* monoclinic HfO2 in P21/c, Sc on Hf's site next to Zr on Hf's site, charge 0, spin 1/2, about C1 symmetry, nucleus: Hf with 7 O at 2.04 to 2.23 Å, 2.23 Å from the atom with the most spin: HSE06 hybrid DFT (remark: the isotropic part lacks core polarization) isotropic ¹⁷⁷Hf hyperfine coupling a -14.2 MHz, axial ¹⁷⁷Hf hyperfine coupling b (A∥ = a + 2b) -0.67 MHz